DFT results

crystal; symmetry; case; functional; remark; result
Ta4N3; I4/mmm; Ru on the N site, ordered-vacancy NaCl-type structure, most stable of the symmetry-inequivalent sites; PBEsol on r2SCAN geometries; not checked against measurements; solution energy (against bulk Ru and N2) 8.12 eV
W2C; P-31m; Ir on W's site; PBEsol on r2SCAN geometries; not checked against measurements; solution energy (against bulk Ir and bulk W) 1.24 eV
Mo3Si; Pm-3n; S trapped at a vacancy of Mo, S next to 6 Mo and 3 Si, including the vacancy's formation, S taken from H2S with release of H2, removed Mo referred to the pure element; RPBE on rescaled r2SCAN geometries; not checked against measurements; "solution energy (without zero-point energy) 2.39 eV; solution energy (with zero-point energy from r2SCAN) 2.30 eV"
interstitial Ir in amorphous SiOCN containing 11% H; -; q = +3 e, Fermi level in mid-gap, arithmetic mean over the global-minimum sites of the cells; PBEsol on r2SCAN geometries; "not checked against measurements; the glass is a bond-switching model; charge or spin leaves the guest in some cells"; "solution energy (against bulk Ir) 9.09 eV; solution energy (against a free Ir atom) 0.72 eV"